Calculated properties

NbNiGe2Si2 [C2], at 20 GPa; PBEsol; calculated band gap: 0.00 eV
rock-salt InN [#225]; LDA; Poisson's ratio (Hill average): 0.260; longitudinal speed of sound in a polycrystal: 6.235 km/s; transverse speed of sound in a polycrystal: 3.550 km/s; elastic Debye temperature: 510.8 K; vs experiment: InN (P63mc): Debye temperature 660 K (298 K)
rhombohedral TiAlO3 [#161]; MS2; density of states within about 0.2 eV of the Fermi level: 0.550 states/eV per atom; spin polarisation near the Fermi level: 100 %; largest spin moment on one atom: 0.935 μB
monoclinic Y3Sc2AlN6 [#8], +1.6% biaxial strain in the (100) plane; r2SCAN; calculated smallest direct gap: 0.985 eV